Relaxed structures from a DFT study of Al on La's site next to interstitial H in La2O3 (P-3m1)

They can include metastable forms, forms that only their symmetry keeps from distorting, and reference structures, such as a clean host or a free molecule. Many lattices were held, and may come from another functional. Learned potentials proposed many of the starting structures, and made any amorphous part.

A supercell with the defect (1 Al, 1 H, 27 La and 42 O atoms, charge -1), relaxed in r2SCAN:
71
Lattice="9.8381 -3.408 0 1.9676 -10.224 -6.127 -1.9676 10.224 -6.127" pbc="T T T"
La 7.822 -4.505 -10.785
La 5.876 -1.111 -10.799
La 0.012 2.26 -10.758
La 1.946 -1.174 -10.689
O 9.678 -5.666 -10.126
O 3.992 -2.311 -10.061
O 7.831 -2.261 -10.085
O 5.918 1.137 -10.133
O 2.006 1.134 -10.035
H 1.752 -3.552 -9.024
O 6.302 -8.194 -8.278
O 7.853 -4.542 -8.329
O 5.839 -1.138 -8.288
O -0.017 2.277 -8.291
O 3.958 2.304 -8.296
O 7.874 2.285 -8.327
O 9.365 -8.222 -8.23
O 3.982 -4.687 -8.236
O 1.893 -1.091 -8.213
La 9.795 -5.805 -7.708
La 1.85 -5.664 -7.707
La 3.833 -2.368 -7.708
La 7.833 -2.265 -7.684
La 5.919 1.144 -7.682
La 1.975 1.161 -7.664
La 0.004 4.559 -7.668
La 3.934 4.601 -7.664
La 5.987 -5.791 -7.642
O 4.114 -6.962 -6.165
O 7.841 -0.021 -6.221
O 1.981 3.432 -6.15
O 5.877 3.467 -6.205
O 3.938 7.007 -6.23
O 2.005 -10.201 -6.122
O 1.879 -3.471 -6.139
O 5.894 -3.398 -6.115
O 3.898 0.032 -6.13
O -0.046 6.801 -6.074
O 5.614 -10.434 -6.005
O 10.147 -10.35 -6.046
O 7.86 -6.508 -5.991
O 9.802 -3.375 -6.02
La 5.88 -1.134 -4.793
La 3.914 2.298 -4.768
La 5.913 -7.947 -4.653
La 9.839 -7.949 -4.682
La 1.949 -1.111 -4.651
La 7.947 2.337 -4.656
La 3.952 -4.516 -4.613
La 7.874 -4.525 -4.624
La -0.012 2.2 -4.64
La 1.868 5.662 -4.548
O 5.912 1.163 -4.186
O 2.014 -5.653 -3.955
O 3.972 -2.231 -3.984
O 2.035 1.172 -3.955
O -0.057 4.421 -4.016
O 3.904 4.511 -3.987
O 5.862 -5.663 -3.92
O 9.859 -5.676 -3.94
O 7.775 -2.17 -3.922
Al 5.866 1.129 -2.379
O 3.927 -4.456 -2.158
O 7.871 -4.456 -2.151
O 1.966 -1.129 -2.226
O 0.049 2.245 -2.197
O 5.861 -0.643 -2.14
La 9.814 -5.639 -1.537
La 3.97 -2.143 -1.519
La 7.85 -2.121 -1.521
La 2.048 1.114 -1.497

A supercell with the defect (1 Al, 1 H, 27 La and 42 O atoms, charge -1), relaxed in HSE06:
71
Lattice="9.8381 -3.408 0 1.9676 -10.224 -6.127 -1.9676 10.224 -6.127" pbc="T T T"
La 7.825 -4.501 -10.767
La 5.856 -1.124 -10.778
La 1.942 -1.178 -10.685
La 0.008 2.251 -10.749
O 9.673 -5.666 -10.118
O 3.981 -2.327 -10.053
O 7.827 -2.251 -10.079
O 5.923 1.135 -10.138
O 2.011 1.13 -10.034
H 1.748 -3.554 -9.026
O 6.3 -8.19 -8.307
O 9.361 -8.215 -8.255
O 7.851 -4.532 -8.329
O 5.822 -1.14 -8.295
O -0.015 2.271 -8.292
O 3.959 2.308 -8.295
O 7.876 2.278 -8.325
O 3.971 -4.696 -8.233
O 1.887 -1.095 -8.217
La 5.989 -5.794 -7.65
La 9.789 -5.807 -7.714
La 1.83 -5.666 -7.716
La 3.815 -2.381 -7.713
La 7.824 -2.251 -7.69
La 5.919 1.138 -7.693
La 1.979 1.155 -7.673
La 0.008 4.55 -7.672
La 3.944 4.602 -7.667
O 3.955 7.059 -6.25
O 4.172 -7 -6.173
O 7.819 -0.043 -6.25
O 5.871 3.492 -6.218
O 10.195 -10.347 -6.064
O 1.999 -10.204 -6.106
O 1.857 -3.487 -6.146
O 5.882 -3.381 -6.102
O 3.881 0.044 -6.129
O 1.978 3.423 -6.144
O -0.066 6.783 -6.056
O 5.611 -10.477 -6.012
O 7.845 -6.478 -6.004
O 9.811 -3.369 -5.991
La 5.88 -1.134 -4.79
La 3.906 2.301 -4.768
La 9.855 -7.95 -4.658
La 7.947 2.347 -4.654
La 5.911 -7.935 -4.633
La 3.96 -4.503 -4.585
La 7.878 -4.522 -4.622
La 1.943 -1.1 -4.635
La -0.01 2.19 -4.624
La 1.847 5.649 -4.528
O 5.91 1.17 -4.214
O 3.965 -2.23 -3.983
O -0.074 4.417 -4.017
O 3.9 4.521 -3.995
O 2.026 -5.657 -3.945
O 5.861 -5.656 -3.908
O 9.856 -5.682 -3.937
O 7.775 -2.167 -3.922
O 2.036 1.171 -3.946
Al 5.864 1.135 -2.408
O 7.875 -4.455 -2.16
O 1.959 -1.131 -2.225
O 5.861 -0.637 -2.171
O 0.057 2.239 -2.201
O 3.929 -4.455 -2.147
La 9.806 -5.641 -1.546
La 3.976 -2.132 -1.525
La 7.851 -2.119 -1.528
La 2.049 1.113 -1.5

A supercell with the defect (1 Al, 1 H, 27 La and 42 O atoms, charge -1), relaxed in PBEsol:
71
Lattice="9.8381 -3.408 0 1.9676 -10.224 -6.127 -1.9676 10.224 -6.127" pbc="T T T"
O 0.036 0.019 -12.217
La 7.827 -4.5 -10.766
La 5.855 -1.126 -10.774
La 0.01 2.244 -10.752
La 1.942 -1.178 -10.688
O 9.677 -5.665 -10.107
O 7.825 -2.249 -10.074
O 5.927 1.136 -10.129
O 3.98 -2.326 -10.048
O 2.017 1.132 -10.03
H 1.761 -3.548 -9.035
O 6.287 -8.184 -8.323
O 9.373 -8.207 -8.266
O 7.851 -4.531 -8.329
O 5.819 -1.141 -8.292
O -0.013 2.264 -8.299
O 3.965 2.31 -8.29
O 7.883 2.28 -8.328
O 3.967 -4.697 -8.24
O 1.884 -1.097 -8.22
La 5.986 -5.797 -7.652
La 9.79 -5.808 -7.712
La 1.829 -5.667 -7.715
La 3.808 -2.384 -7.711
La 7.824 -2.246 -7.688
La 5.928 1.139 -7.689
La 1.983 1.156 -7.672
La 0.009 4.541 -7.67
La 3.949 4.606 -7.661
O 7.827 -0.046 -6.272
O 3.96 7.072 -6.255
O 4.184 -7.005 -6.172
O 1.852 -3.493 -6.155
O 5.884 3.508 -6.227
O 10.193 -10.356 -6.069
O 5.872 -3.387 -6.09
O 3.868 0.041 -6.12
O 1.971 3.414 -6.145
O 5.61 -10.482 -6.015
O 7.828 -6.476 -6.006
O 9.813 -3.37 -5.977
O -0.063 6.785 -6.042
La 5.87 -1.14 -4.796
La 3.9 2.3 -4.774
La 9.863 -7.951 -4.653
La 7.953 2.353 -4.66
La 5.915 -7.928 -4.629
La 3.963 -4.504 -4.584
La 7.876 -4.519 -4.625
La 1.939 -1.097 -4.637
La -0.009 2.185 -4.626
La 1.841 5.651 -4.527
O 5.913 1.172 -4.236
O 3.959 -2.232 -3.979
O -0.076 4.416 -4.01
O 3.9 4.522 -3.999
O 2.025 -5.662 -3.944
O 5.864 -5.655 -3.898
O 9.852 -5.686 -3.937
O 7.772 -2.165 -3.927
O 2.035 1.171 -3.941
Al 5.863 1.136 -2.418
O 7.876 -4.448 -2.165
O 1.956 -1.128 -2.226
O 5.857 -0.649 -2.188
O 0.055 2.236 -2.201
O 3.93 -4.458 -2.148
La 9.802 -5.638 -1.545
La 3.974 -2.133 -1.524
La 7.842 -2.114 -1.53
La 2.05 1.114 -1.498

A supercell with the defect (1 Al, 1 H, 27 La and 42 O atoms, charge -1), relaxed in RPBE:
71
Lattice="9.8381 -3.408 0 1.9676 -10.224 -6.127 -1.9676 10.224 -6.127" pbc="T T T"
La 7.822 -4.505 -10.785
La 5.876 -1.107 -10.81
La 0.008 2.261 -10.763
La 1.947 -1.173 -10.694
O 9.68 -5.667 -10.122
O 3.992 -2.316 -10.071
O 7.828 -2.261 -10.088
O 5.918 1.139 -10.148
O 2.004 1.136 -10.044
H 1.756 -3.552 -9.02
O 6.293 -8.19 -8.254
O 7.857 -4.538 -8.32
O 5.835 -1.133 -8.294
O -0.019 2.277 -8.293
O 3.96 2.304 -8.304
O 7.873 2.284 -8.333
O 9.377 -8.216 -8.203
O 3.985 -4.688 -8.238
O 1.895 -1.087 -8.217
La 9.803 -5.804 -7.707
La 1.856 -5.663 -7.706
La 3.831 -2.371 -7.714
La 7.828 -2.259 -7.686
La 5.92 1.146 -7.688
La 1.976 1.166 -7.67
La 0.002 4.558 -7.67
La 3.935 4.601 -7.666
La 5.99 -5.791 -7.641
O 4.112 -6.959 -6.17
O 7.838 -0.022 -6.228
O 1.984 3.426 -6.152
O 5.877 3.469 -6.209
O 3.942 6.997 -6.233
O 1.999 -10.207 -6.12
O 1.888 -3.468 -6.144
O 5.888 -3.388 -6.117
O 3.897 0.037 -6.124
O -0.052 6.793 -6.072
O 5.623 -10.432 -6.005
O 10.137 -10.35 -6.042
O 7.857 -6.514 -5.992
O 9.81 -3.369 -6.012
La 5.879 -1.134 -4.794
La 3.916 2.296 -4.767
La 5.914 -7.944 -4.662
La 9.838 -7.949 -4.692
La 1.951 -1.107 -4.651
La 7.953 2.338 -4.652
La 3.952 -4.512 -4.615
La 7.877 -4.526 -4.63
La -0.011 2.193 -4.639
La 1.87 5.659 -4.552
O 5.917 1.164 -4.18
O 2.015 -5.652 -3.962
O 3.973 -2.229 -3.98
O -0.057 4.418 -4.014
O 3.907 4.509 -3.987
O 5.86 -5.659 -3.926
O 9.862 -5.677 -3.948
O 7.773 -2.17 -3.923
O 2.038 1.174 -3.947
Al 5.869 1.128 -2.355
O 3.925 -4.458 -2.153
O 7.873 -4.458 -2.158
O 1.965 -1.131 -2.22
O 0.049 2.242 -2.19
O 5.863 -0.655 -2.115
La 9.812 -5.642 -1.539
La 3.97 -2.146 -1.516
La 7.85 -2.127 -1.52
La 2.046 1.114 -1.492
